Simulation summary

Formula	Symmetry	Case	Method	Result
tetragonal Co4Zn	I4/m, tetragonal	under 8 GPa pressure	LDA (VWN)	electronic density of states near the Fermi level (within about 0.2 eV) 1.235 states/eV per atom; spin polarization near the Fermi level -65.68 %; maximum local spin moment 1.467 Bohr magnetons
hexagonal C2MoSiTi2	P-6m2, hexagonal	-	DFT (PBEsol)	bulk modulus B 221 GPa